DFT results

## BeAg2PbO4 [I-4]
MACE-MPA-0 (machine-learned potential) results
lowest optical phonon at the zone centre (negative if imaginary): 50.13 cm⁻¹

## GeO4Ti [Cmmm, #65], +1.5% [001] uniaxial strain
r²SCAN results
volume: 10.0 Å³ per atom

## H6NaOsY [F-43m, #216]
HSE results
theoretical smallest direct gap: 4.140 eV

## BeHg3Te4 [P-4m2, #115]
PET-MAD-S 1.6 (machine-learned potential) results
elastic constant C44: 22.86 GPa
Poisson's ratio (Hill average): 0.332
longitudinal speed of sound in a polycrystal: 2.986 km/s
transverse speed of sound in a polycrystal: 1.496 km/s
elastic Debye temperature: 157.5 K

## AgAl3 [Pmmm]
r²SCAN results
volume: 16.3 Å³ per atom

## SSc2Se2 [Immm, #71]
PET-OMAD-S (machine-learned potential) results
remark: without LO-TO splitting
highest zone-center phonon: 292 cm⁻¹

## Hg3Mg2Se3Te2 [R3m, #160], biaxially strained by +3% in the (0001) plane
PET-OMAD-S+D3(BJ) (machine-learned potential) results
lowest optical phonon at the zone centre (negative if imaginary): 11.35 cm⁻¹

## ordered Hf0.75Ti0.25C [Pm-3m, #221]
LAK results
volume: 12.2 Å³ per atom

## Ca3O8V2 [C2/m, #12]
r²SCAN results
lattice constant a: 9.822 Å
lattice constant b: 5.497 Å
lattice constant c: 6.837 Å
density: 3.457 g/cm³
mean distance to the nearest neighbour: 1.839 Å
β of the conventional cell: 114.4 °
experiment: Ca3O8V2 (II, trigonal, R3c): density 3.172 g/cm³

## Ga2LaY [P4/mmm, #123]
HSE results
lowest optical phonon at the zone centre (negative if imaginary): 79.99 cm⁻¹

## Ti2AlN [P63/mmc]
LDA results
density of states within about 0.2 eV of the Fermi level: 0.445 states/eV per atom

## Na2H2ClF3 [Pm], +4.5% biaxial strain in the (001) plane
sX-LDA results
theoretical band gap: 5.58 eV

## Zr2S [P63/mmc]
GGA-PBEsol results
remark: without LO-TO splitting
highest zone-center phonon: 330 cm⁻¹

## ordered Sn0.25Si0.75 [Pmmn, #59]
LDA results
theoretical smallest direct gap: 0.307 eV

## Li2BeGeSe4 [I-4]
r²SCAN results
density: 3.945 g/cm³
mean distance to the nearest neighbour: 2.335 Å
lattice constant a: 5.822 Å
lattice constant c: 10.22 Å
mean distance from the Ge site to its 4 nearest neighbours: 2.371 Å

## GeHfSi3W [P4mm, #99]
GGA-PBEsol results
phonon-limited resistivity at 300 K: 19.6 μΩ cm